Computed values

Within HISS, V_As near the HfO2/InAs(001) interface (In-terminated InAs) (depth 1.9 Å into InAs from interface 1 (top cation-terminated InAs(001)/HfO2 interface), bonded to 4 In) (remark: one site in one model; shallow levels aren't counted) is found to have a stable defect charge at E_F − E_V = 0, with E_V that of InAs of 3 e and an equilibrium charge state with E_F at the conduction band edge of InAs of 1 e.